Simulation summary

compound; space group; method; calculated electronic band gap [eV]
W3TeSe5; Cm; hybrid DFT (HSE06); 1.4
Ge₃As₂Te₆; R-3m; hybrid DFT (HSE06); 0.4